Simulation summary

[r²SCAN] SnIn3Cu4 (Pmm2), -1.2% axial strain in the [001] direction: longest distance from Sn to its first shell of neighbours = 2.797 Å, mean transverse strain = 0.454 %
[PBEsol] Sn2Fe3Mo3 (Amm2), -1.2% axial strain in the [001] direction: longest distance from Sn to its first shell of neighbours = 2.898 Å, mean transverse strain = 0.385 %
[r²SCAN] Sn3Ge4Si3 (Cm), +3% biaxial strain in the (11-20) plane: longest distance from Sn to its first shell of neighbours = 2.721 Å, strain normal to the (11-20) plane = -1.624 %
[PBE+D3(BJ)] Sn3HfS8 (P2/m), +0.5% equibiaxial strain in (001): longest distance from Sn to its first shell of neighbours = 2.626 Å, strain normal to the (001) plane = -0.376 %
[PBEsol] SnCdZn3Ag3 (Pmm2): longest distance from Sn to its first shell of neighbours = 3.343 Å
[PBEsol] epsilon-SnAg3, -2.4% equibiaxial strain in (001): longest distance from Sn to its first shell of neighbours = 3.036 Å, strain normal to the (001) plane = 3.345 %
[rVV10] Sn4SiC3 (Pmm2): longest distance from Sn to its first shell of neighbours = 3.017 Å
[PBEsol] SnBaK2O4 (C2/m), +2.4% equibiaxial strain in (100): longest distance from Sn to its first shell of neighbours = 2.260 Å, strain normal to the (100) plane = -1.015 %
[PBEsol] GeSiCSn (Pmm2): longest distance from Sn to its first shell of neighbours = 2.258 Å
[PBE] SnHfO4 (Cmmm), +2% axial strain in the [100] direction: longest distance from Sn to its first shell of neighbours = 2.143 Å, mean transverse strain = -0.267 %
[r²SCAN] Pb2SnSiGe4 (Amm2), -1.5% equibiaxial strain in (010): longest distance from Sn to its first shell of neighbours = 2.657 Å, strain normal to the (010) plane = 0.935 %
[PBEsol] SnTi2Ba3O9 (Pmm2), +3% axial strain in the [010] direction: longest distance from Sn to its first shell of neighbours = 2.166 Å, mean transverse strain = -0.846 %
[PBEsol] SnSi5 (Imm2), -1% equibiaxial strain in (001): longest distance from Sn to its first shell of neighbours = 2.581 Å, strain normal to the (001) plane = 0.822 %
[PBEsol] Sn2Cu3Ni3 (Pm), under 2.5 GPa: longest distance from Sn to its first shell of neighbours = 2.715 Å, change in volume = -1.483 %
[PBE] SnPbSr2O6 (C2/m), +4.5% equibiaxial strain in (001): longest distance from Sn to its first shell of neighbours = 2.148 Å, strain normal to the (001) plane = -3.331 %
[PBEsol] Sn3Ge3Se3TeS2 (Amm2): longest distance from Sn to its first shell of neighbours = 3.162 Å
[PBE] Sn3Ge8Si3 (Cm), +0.75% axial strain in the [001] direction: longest distance from Sn to its first shell of neighbours = 2.807 Å, mean transverse strain = -0.197 %
[rev-vdW-DF2] SnPbSeTe (Pmn21): longest distance from Sn to its first shell of neighbours = 2.870 Å
[PBE] Zr2SnBaO6 (Pmm2), -1.2% equibiaxial strain in (010): longest distance from Sn to its first shell of neighbours = 2.400 Å, strain normal to the (010) plane = 0.865 %
[r²SCAN] Sn2Ag5Zr (Pmm2), +2% equibiaxial strain in (100): longest distance from Sn to its first shell of neighbours = 3.482 Å, strain normal to the (100) plane = -1.722 %
[r²SCAN] Sn4S5Se2Te (Cm), +2.25% biaxial strain in the (001) plane: longest distance from Sn to its first shell of neighbours = 2.903 Å, strain normal to the (001) plane = -1.038 %
[PBEsol] Sn5S2Se2Te (Imm2), -0.75% equibiaxial strain in (010): longest distance from Sn to its first shell of neighbours = 3.084 Å, strain normal to the (010) plane = 0.135 %
[PBEsol] SnGe2Si3N8 (C2), +1% biaxial strain in the (001) plane: longest distance from Sn to its first shell of neighbours = 1.993 Å, strain normal to the (001) plane = -0.639 %
[PBEsol] Sn2Cu3Ag3 (Pm), -1.5% equibiaxial strain in (001): longest distance from Sn to its first shell of neighbours = 2.977 Å, strain normal to the (001) plane = 1.746 %